Computed values

TiSiN2O (P21) was studied in PBE, where its static dielectric constant equals 9.2. Within PBEsol, HfSiC2 (P3m1) (remark: doubtful) is found to have a static dielectric constant of 19.4.